PBEsol run on KLiSO4 (P63), neutral Li vacancy, 42-atom cell, from the pure elements finished: formation energy = 5.3 eV
PBEsol+DMFT run on Nb4NiInC2 (No. 187), neutral In-on-Nb antisite defect (In_Nb) (site 2 of 2), 32-atom host supercell finished: largest long-lived d-shell local moment in the paramagnetic state = 0.114 μB, largest instantaneous d-shell moment m_inst = 1.704 μB
HSE06 run on (001)-oriented MnFeGe surface (No. 62), thickness t = 11.2 Å finished: magnetic moment per atom = 2.0 μ_B/atom
HSE12 run on CsLiTlBi (No. 160) finished: theoretical minimum direct band gap = 1.156 eV
BEEF-vdW run on Cu3In (I4/mmm), (100) surface, 3.8 Å film (remark: doubtful: it includes the strain energy of another functional's geometry) finished: surface formation energy = 0.9 J m-2
PBEsol run on Rh3Ga4 (No. 166), neutral Rh vacancy (V_Rh) (14-fold site), 28-atom host supercell finished: near-Fermi-level density of states (DOS, window half-width ≈ 0.4 eV) = 0.445 states/eV per atom
HSE03 run on Ir3Si (I4/mcm), Li substituting for Si, 1 in 8 finished: near-Fermi-level density of states (DOS, window half-width ≈ 0.4 eV) = 0.483 states/eV per atom
MACE-MPA-0 (machine-learned potential) run on HgZn2S3 (Imm2) finished: enthalpy of formation = -0.6 eV per atom
r2SCAN run on gamma-CsPbI3 (No. 62) finished: theoretical bandgap = 2.9 eV
r²SCAN+D3(BJ)-ATM run on LuF3 (No. 221), substitutional Ba impurity at the Lu site (Ba_Lu), on 1 of 8 sublattice sites finished: largest local spin magnetic moment μ_spin = 0.117 μB
PBEsol run on Ru2Co3, thin film exposing the (100) face, film thickness ~11 Å, {211}-oriented with respect to the parent cubic axes, Ag in place of the outermost Ru (remark: doubtful) finished: near-Fermi-level density of states (DOS, window half-width ≈ 0.2 eV) = 1.390 states/eV per atom, spin polarization around the Fermi energy = -17.77 %, largest local spin magnetic moment μ_spin = 1.509 μB
r2SCAN run on (110)-oriented Zr3Ti2Zn surface (No. 123), thickness t = 6.4 Å finished: E_vac − EF = 3.9 eV
PBEsol run on La2Pd6Al (No. 164) finished: near-Fermi-level density of states (DOS, window half-width ≈ 0.4 eV) = 0.297 states/eV per atom
LDA run on (100)-oriented Ni3Sb surface (No. 139), thickness t = 3.7 Å finished: E_vac − EF = 4.6 eV
r2SCAN run on Ag4SiCO6 (No. 6) finished: mean interatomic distance between carbon and its 3 nearest neighbouring atoms = 1.292 Å, mean interatomic distance between silicon and its 3 nearest neighbouring atoms = 1.645 Å
DD-PBE0 run on CaMn2I6 (P-31m), Te substituting for I, 1 in 18 finished: theoretical largest eigenvalue gap in the neighborhood of the Fermi level = 1.931 eV, total spin magnetic moment of the cell = 29 μB, largest local spin magnetic moment μ_spin = 4.529 μB
HSE06 run on 3R beta-CuCNS (R3m), V substituting for Cu, 6.25% V finished: theoretical E_LUMO − E_HOMO = 1.698 eV, total spin magnetic moment of the cell = 4 μB, largest local spin magnetic moment μ_spin = 2.889 μB
vdW-DF run on Hf2TiTaN (No. 123) finished: near-Fermi-level density of states (DOS, window half-width ≈ 0.4 eV) = 0.741 states/eV per atom
rVV10 run on Co3NiS8 (C2/m) finished: enthalpy of formation = -0.4 eV per atom
PBEsol run on Nb3Mo3CoAl (R3), neutral N interstitial, 32-atom cell finished: near-Fermi-level density of states (DOS, window half-width ≈ 0.4 eV) = 0.959 states/eV per atom, spin polarization around the Fermi energy = -0.10 %, total spin magnetic moment of the cell = 3.555 μB, largest local spin magnetic moment μ_spin = 0.872 μB
LDA run on (001)-oriented HfFe4Ge6 surface (No. 121), thickness t = 4.3 Å finished: magnetic moment per atom = 0.9 μ_B/atom
mBEEF run on CeAgGe (P63mc) (remark: doubtful: it includes the strain energy of another functional's geometry) finished: enthalpy of formation = -0.6 eV per atom
r²SCAN+rVV10 run on ScInS3 (No. 11), 2D sheet, N = 2 layers finished: energy of cleavage = 0.3 J m-2
LDA run on CuCoAs (No. 129), neutral As vacancy (V_As), 24-atom cell, chemical potentials of the pure elements (remark: doubtful: it includes the strain energy of another functional's geometry) finished: formation energy = 2.3 eV
r²SCAN+rVV10 run on NiPdSi2 (No. 99) finished: near-Fermi-level density of states (DOS, window half-width ≈ 0.4 eV) = 0.275 states/eV per atom, E_mix (ref. NiSi and PdSi, both Pmmn) = 50.89 meV per atom
HSE06 run on Zr6CoSn2 (P-62m), neutral Co-on-Sn antisite, 27-atom cell finished: near-Fermi-level density of states (DOS, window half-width ≈ 0.4 eV) = 0.769 states/eV per atom
PET-OMAD-S (machine-learned potential) run on ordered TiAgCuAl0.75Ga0.25 (No. 215) finished: shear modulus (VRH average) = 30.79 GPa, Young's modulus E in the Hill approximation = 85.41 GPa, highest zone-center phonon frequency of the computed cell = 290.2 cm⁻¹, E_mix (ref. TiAgCuAl and TiAgCuGa, both F-43m) = -0.009 meV per atom, Poisson's ratio from the Hill-averaged bulk and shear moduli = 0.387
PET-OMAD-S (machine-learned potential) run on La2BiO2 (I4/mmm), Sr substituting for Bi, 1 in 5 finished: substitution energy E_sub = 0.1 eV
rev-vdW-DF2 run on monoclinic TaTe2 (No. 12), substitutional Hf impurity at the Ta site (Hf_Ta) (site 1 of 2), on 1 of 9 sublattice sites finished: substitution energy E_sub = -1.2 eV
LDA run on CoSeBr (No. 12) (remark: doubtful: it includes the strain energy of another functional's geometry) finished: enthalpy of formation = -0.5 eV per atom
HSE06 run on Mg7In2Ga2 (No. 12), substitutional Pb impurity at the In site (Pb_In), on 1 of 6 sublattice sites (remark: doubtful: it includes the strain energy of another functional's geometry) finished: substitution energy E_sub = 0.1 eV
HSE06 run on Ba2LaRuO6 (No. 2), substitutional F impurity at the O site (F_O) (site 3 of 3), on 1 of 24 sublattice sites (remark: not the ground state) finished: theoretical E_LUMO − E_HOMO = 1.081 eV, total spin magnetic moment of the cell = 11 μB, largest local spin magnetic moment μ_spin = 1.880 μB